Simulation summary

Calculations on thermal HfSi ALD on Si-terminated HfSi(210) (b < c < a) using a HfCl4/SiH3CH3 pulse sequence (doses: 10 Pa for 2 s then 100 Pa for 10 s, with 5 s purges) with a mean-field microkinetic model on optB88-vdW//rev-vdW-DF2 (worse than guessing on published processes) (remark: this model missed its lab check; saturation is unsure, as dense layers rebuild the surface; no growth of HfSi, with solid C favoured; that may be false, as this functional puts deposition too far uphill) yield a net Hf gain per ALD cycle at a substrate temperature of 400 °C of 0.015 atoms/nm² and a net Si gain per ALD cycle at a substrate temperature of 400 °C of 0.031 atoms/nm².